First-principles data

| Formula | Case | Functional | Remark | Result |
|---|---|---|---|---|
| baddeleyite-type HfO₂ | vacancy–hydrogen complex (V_{Hf}–Hᵢ), μ_tot(q = -2) = 1 μB, μ_tot(q = -3) = 0 μB | r²SCAN | one charge is never the lowest (negative U); from an extrapolated curve; such values missed their lab check | energy released on relaxing charge state -2 from the equilibrium geometry of charge state -3 to its own 0.93 eV; S_HR in charge state -2, from the geometry of charge state -3 25 |
| the reaction CH3NH2* → CH3* + NH2* on Si/Ti-terminated Ti5Si3(0001) | - | rev-vdW-DF2 | the program warned about an electronic state | stretched C-N bond length in the TS geometry (bond breaking) 1.97 Å; ν_imag of the transition state (magnitude, slab frozen) 583 cm⁻¹; Bader charge on the adsorbate in the transition state (net) -0.44 e; E_ZPE(TS) − E_ZPE(IS) -0.18 eV |